Q: What does DFT-r2SCAN give for MgZr2Sn (P4/mmm)?
A: The states at the Fermi level per eV per atom of its element (Zr 4d) is 1.27, the states at the Fermi level per eV per atom of its element (Sn 5s) is 0.012 and the states at the Fermi level per eV per atom of its element (Sn 5p) is 0.18.

Q: What does DFT-HSE06 give for C$_{10}$H$_{10}$AgBF$_{4}$N$_{4}$S (P2$_{1}$2$_{1}$2, no. 18)?
A: The calculated band gap is 3.97 eV.